Simulation summary

| crystal | space group | theory | E<sub>onset</sub> (α = 10 μm⁻¹) [eV] | reflectance (589 nm) [%] | refractive index at 589 nm | extinction coefficient κ (λ = 589 nm) | refractive index at 193 nm | extinction coefficient κ (λ = 193 nm) |
|---|---|---|---|---|---|---|---|---|
| Ba<sub>3</sub>CdO<sub>4</sub> | Amm2 | HSE | 3.547 | 12.37 | 2.085 | 0.021 | 2.073 | 0.295 |